Crystal	Symmetry	System	Functional	Result	measured
InGaAl2P2Sb2	P2	-	MS2	heat of formation -0.3 eV atom⁻¹	-
Te	P3121	ε_[0001] = -1%, uniaxial	GW (G₀W₀@r2SCAN)	computed VBM–CBM gap 1.1 eV	unstrained Te (hexagonal, P3121): band gap = 0.33 eV